DFT results

formula	system	theory	remark	surface excess energy per unit area relative to the parent crystal, averaged over both sides [J/m²]	ΔE$_{tot}$ w.r.t. the bulk P21/c phase [meV per cation]
a free-standing (001) film of 6 cation layers cut from polar orthorhombic (Pca21) ZrO2	polar axis c, bare, faces named by its polarization as cut	PBEsol on r2SCAN+rVV10 geometries	not checked against measurements; the film left that phase as it relaxed, and what it became depends on the search	1.373	433.6